Calculated properties

formula; symmetry; theory; result
HfFeRuSi; F-43m; r²SCAN; "mean atoms-in-molecules (AIM) charge on Hf 1.54 e; mean atoms-in-molecules (AIM) charge on Fe -0.34 e; mean atoms-in-molecules (AIM) charge on Ru -1.15 e; mean atoms-in-molecules (AIM) charge on Si -0.05 e"
orthorhombic Cu1 Mg1 Ru1 Zn1; Pmmm, #47; r²SCAN; "mean atoms-in-molecules (AIM) charge on Mg 1.58 e; mean atoms-in-molecules (AIM) charge on Ru -1.06 e; mean atoms-in-molecules (AIM) charge on Cu -0.49 e; mean atoms-in-molecules (AIM) charge on Zn -0.03 e"
rock-salt BaO; Fm-3m; r²SCAN; "mean atoms-in-molecules (AIM) charge on Ba 1.48 e; mean atoms-in-molecules (AIM) charge on O -1.48 e"
orthorhombic Ag1 Al2 La8; Immm, #71; r²SCAN; "mean atoms-in-molecules (AIM) charge on La 0.59 e; mean atoms-in-molecules (AIM) charge on Ag -1.55 e; mean atoms-in-molecules (AIM) charge on Al -1.59 e"
orthorhombic O1 Pd1 Sc3; Cmcm, #63; r²SCAN; "mean atoms-in-molecules (AIM) charge on Sc 1.40 e; mean atoms-in-molecules (AIM) charge on Pd -2.44 e; mean atoms-in-molecules (AIM) charge on O -1.56 e"
monoclinic Au4 Mg1 Pt1; C2/c, #15; r²SCAN; "mean atoms-in-molecules (AIM) charge on Mg 1.65 e; mean atoms-in-molecules (AIM) charge on Pt -0.41 e; mean atoms-in-molecules (AIM) charge on Au -0.31 e"
triclinic S1 Sb1 Se1 Tl1; P-1, #2; r2SCAN+rVV10; "mean atoms-in-molecules (AIM) charge on Tl 0.58 e; mean atoms-in-molecules (AIM) charge on Sb 1.07 e; mean atoms-in-molecules (AIM) charge on Se -0.77 e; mean atoms-in-molecules (AIM) charge on S -0.88 e"
MgHfCo4; F-43m; r²SCAN; "mean atoms-in-molecules (AIM) charge on Mg 1.57 e; mean atoms-in-molecules (AIM) charge on Hf 1.40 e; mean atoms-in-molecules (AIM) charge on Co -0.74 e"